Ag at the Ir(111)‖3C-SiC(111) coincidence interface, SiC being Si-terminated, Γ = 1/0.77 atoms/nm², 4:3 interface supercell, twisted by 30°, SiC lattice strained 1.9% and 1.9% by PBEsol (remark: not checked against measurements; an idealized interface, with no sites tried inside the SiC) -> segregation energy at the most stable site, relative to a substitutional site in bulk Ir (negative = favorable segregation) -0.79 eV
Ni at the Ir(111)/TiN(111) coincidence interface with N-terminated TiN, substituting on the most compressed Ir site, one solute atom per 1.02 nm², matched at 16:13 surface cells, rotated by 13.9°, TiN strained by 0.8% and 0.8% by r²SCAN (remark: not checked against measurements; an idealized interface, with no sites tried inside the TiN) -> solute segregation energy, referenced to a substitutional site in bulk Ir (negative values favour segregation) -0.35 eV
Sn at the fcc Ir Σ7 (321)[1̄11] symmetric tilt GB, solute coverage of one atom per 0.83 nm² by PBEsol (remark: the same calculation in r2SCAN missed its lab check) -> segregation energy at the most stable site, relative to a substitutional site in bulk Ir (negative = favorable segregation) -0.87 eV